amorphous InGaZnO4 of low density (5.24 g/cm³), O atom (of a hydroxyl; neighbours In at 2.13 Å (which has 5 O), In at 2.19 Å (6 O); H at 0.987 Å; 0.99 Å from the defect) at interstitial H (charge +1; as a hydroxyl; nearest metals In at 2.6 Å, In at 2.6 Å, In at 2.9 Å, Ga at 3.1 Å and In at 3.1 Å), 1 eV broadening, energy scale calibrated to ZnO's measured peak by LAK with a full core hole on r2SCAN geometries (remark: such values missed their lab check; a learned potential made the glass) -> onset of the O K-edge absorption (where the cross-section reaches 0.25 Mb) 532.83 eV, centroid of the O K-edge absorption (over 528 to 548 eV) 539.17 eV, peak energy of the O K-edge absorption (1st of 2 peaks) 535.7 eV, peak energy of the O K-edge absorption (2nd of 2 peaks) 538.6 eV